DFT results

compound & symmetry & case & method & remark & result & experiment \\
\hline
CdZnSn2Sb4 & I-4 & - & SevenNet-l3i5 (machine-learned potential) & - & volume 34.5 Å³/atom & - \\
Sc2O2IBr & C2/m & - & r2SCAN+D3(BJ)-ATM & doubtful & hole mass (harmonic mean over directions) 0.788 m_e & - \\
tetragonal BaSrSn & P4/nmm, No. 129 & - & GGA-PBEsol & - & electron effective mass 0.64 m_e & - \\
Ga2Si2O7 & Fd-3m & - & GGA-PBEsol & - & volume 8.7 Å³/atom & - \\
tetragonal Nb2RuAg & P4/mmm, No. 123 & on the lattice of Nb2RuNi & HISS & without LO-TO splitting & highest zone-center phonon 297 cm-1 & - \\
monoclinic ScGaAu2O6 & P2/m, No. 10 & - & HSE & doubtful: it includes the strain energy of another functional's geometry & energy of mixing from ScAuO3 and GaAuO3 in the Cmmm structure 14.04 meV/atom & - \\
hexagonal ZnS & P6_3mc, No. 186 & -0.5% uniaxial strain along [1-100] & GGA-PBEsol & - & calculated band gap 2.08 eV & unstrained ZnS (phase not stated): band gap = 3.67 eV (bulk) \\
hexagonal TaWInC & P-6m2, No. 187 & - & HSE03 & - & calculated band gap 0.00 eV & - \\